DFT results

| crystal | space group | theory | volume [Å³ per atom] |
|---|---|---|---|
| Ge2BiSb3Te8 | C222, orthorhombic | PET-MAD-S 1.6 (machine-learned potential) | 32.2 |